First-principles data

PtRhGe2 [Pmn21], (010) face, 11.1 Å thin film
functional: optPBE-vdW
remark: doubtful: it includes the strain energy of another functional's geometry
surface formation energy: 1.85 J/m²

FeCo5Pd [R3m], (11-20) surface, 5.1 Å film
functional: EAM (force field)
surface formation energy: 2.04 J/m²

CuRbFCl2 [I4/mcm], (100) face, 10.9 Å thin film
functional: r2SCAN+D4
surface formation energy: 0.31 J/m²

Ag3Zn3Al [P63/m], (0001) surface, 11.1 Å film
functional: BEEF-vdW
remark: doubtful: it includes the strain energy of another functional's geometry
surface formation energy: 0.67 J/m²

NaCNS [Pnma], (110) surface, 9.6 Å film
functional: DFT (LDA)
remark: doubtful: it includes the strain energy of another functional's geometry
surface formation energy: 0.33 J/m²

Pb3SeTe2 [Immm], (001) face, 6.7 Å thin film
functional: LAK
surface formation energy: 0.46 J/m²

Zr3Ni [Cmcm], (110) surface, 12.3 Å film
functional: DFT-HSE06
remark: doubtful: it includes the strain energy of another functional's geometry
surface formation energy: 1.90 J/m²

ScRbTe2 [R-3m], (11-20) face, 8.5 Å thin film
functional: PET-OMat-S (machine-learned potential)
surface formation energy: 0.27 J/m²

La4InTe3 [I4/mmm], (100) surface, 16.0 Å film
functional: r2SCAN+SOC
remark: doubtful: it includes the strain energy of another functional's geometry
surface formation energy: 0.52 J/m²

Y2RhSn [P21/m], (010) surface, 3.9 Å film
functional: r2SCAN+SOC
remark: doubtful: it includes the strain energy of another functional's geometry
surface formation energy: 1.16 J/m²

In2AgAu8 [Immm], (001) face, 11.8 Å thin film
functional: DFT-r2SCAN
surface formation energy: 0.90 J/m²

Ir8BaP4 [I4/m], (110) face, 7.3 Å thin film
functional: PET-OMat-S (machine-learned potential)
surface formation energy: 1.69 J/m²

Al4GaY5 [P4/mmm], (110) face, 5.0 Å thin film
functional: DFT-HSE06
remark: doubtful: it includes the strain energy of another functional's geometry
surface formation energy: 1.11 J/m²

Ti2HfSb [Cmcm], (001) face, 5.9 Å thin film
functional: DFT-HSE06
remark: doubtful: it includes the strain energy of another functional's geometry
surface formation energy: 1.97 J/m²

AgPt4 [R-3m], (10-11) face, 9.5 Å thin film
functional: DFT-HSE06
remark: doubtful: it includes the strain energy of another functional's geometry
surface formation energy: 1.76 J/m²

TiPtAu [P4/nmm], (101) surface, 9.3 Å film
functional: DFT-HSE06
remark: doubtful: it includes the strain energy of another functional's geometry
surface formation energy: 2.27 J/m²